the reaction Ni(iPr-dad)2(g) + 9 HCHO(g) → Ni(s) + 7 CH3CCH(g) + 4 HCN(g) + 9 H2O(g) (iPr-dad: 1,4-diisopropyl-1,4-diazabutadiene) was studied in optB88-vdW//rev-vdW-DF2 (remark: this method missed its lab check, putting depositions too far uphill), where its ΔE$_{elec}$ of reaction equals 10.00 eV, its reaction free energy ΔG(T = 200 °C, p$_i$ = 1 bar for each gas) equals 1.28 eV, its reaction free energy ΔG(T = 300 °C, p$_i$ = 1 bar for each gas) equals -0.42 eV and its reaction free energy ΔG(T = 400 °C, p$_i$ = 1 bar for each gas) equals -2.11 eV.
Within r2SCAN+rVV10//rev-vdW-DF2, the reaction HfF4(g) + 3 SiH3N(CH3)2(g) → HfSi(s) + 3 CH3NCH2(g) + 2 SiF2(g) + 6 H2(g) (remark: this method missed its lab check, putting depositions too far uphill) is found to have a ΔE$_{elec}$ of reaction of 7.86 eV, a reaction free energy ΔG(T = 200 °C, p$_i$ = 1 bar for each gas) of 2.85 eV, a reaction free energy ΔG(T = 300 °C, p$_i$ = 1 bar for each gas) of 1.97 eV and a reaction free energy ΔG(T = 400 °C, p$_i$ = 1 bar for each gas) of 1.08 eV.